Calculated properties

* single gas-phase pair of neutral Na and Co atoms, b = 0 trajectory on the lowest electronic state found, as a function of relative translational energy: scalar-relativistic PBE0 (remark: not checked against measurements) distance of closest approach at 1 eV 1.813 Å, distance of closest approach at 3 eV 1.616 Å, distance of closest approach at 10 eV 1.347 Å, distance of closest approach at 30 eV 1.101 Å, distance of closest approach at 100 eV 0.849 Å, distance of closest approach at 300 eV 0.617 Å
* an isolated pair of neutral Mn and Cu atoms, lowest electronic state found, head-on collision, by centre-of-mass energy: scalar-relativistic r2SCAN (remark: not checked against measurements) distance of closest approach at 1 eV 1.726 Å, distance of closest approach at 3 eV 1.618 Å, distance of closest approach at 10 eV 1.423 Å, distance of closest approach at 30 eV 1.196 Å, distance of closest approach at 100 eV 0.942 Å, distance of closest approach at 300 eV 0.723 Å
* single gas-phase pair of neutral Rh and Hg atoms, b = 0 trajectory on the lowest electronic state found, as a function of relative translational energy: scalar-relativistic CCSD(T) (remark: not checked against measurements) distance of closest approach at 1 eV 2.152 Å, distance of closest approach at 3 eV 2.007 Å, distance of closest approach at 10 eV 1.777 Å, distance of closest approach at 30 eV 1.531 Å, distance of closest approach at 100 eV 1.246 Å
* single gas-phase pair of neutral Se and Hf atoms, b = 0 trajectory on the lowest electronic state found, as a function of relative translational energy: scalar-relativistic ωB97M-V (remark: not checked against measurements) distance of closest approach at 1000 eV 0.670 Å, distance of closest approach at 3000 eV 0.4944 Å